ordered YCI0.5Br0.5 [Cm, No. 8] by PBE+D3(BJ) → density of states within about 0.2 eV of the Fermi level 0.286 states/eV per atom
Pt3Se4Te2 [P3m1, No. 156] by DFT-LDA → density of states within about 0.2 eV of the Fermi level 0.341 states/eV per atom
NbSiC2 [R3m, No. 160] by DFT (PBE) → density of states within about 0.2 eV of the Fermi level 0.462 states/eV per atom, mean Fermi velocity 3.383 10⁵ m/s
hcp Ag [P63/mmc], (10-10) surface, 9.9 Å film by SCC-DFTB (tight binding) → density of states within about 0.2 eV of the Fermi level 0.336 states/eV per atom